formula  symmetry  method  result
Fe4AlGe  Pmc21  r²SCAN  magnetic moment 1.62 μB/atom
Bi₂ZnS₄  #227  HSE06  computed smallest direct gap 2.01 eV; computed fundamental gap including spin–orbit effects 0.84 eV; computed minimum direct band gap with spin-orbit coupling 1.88 eV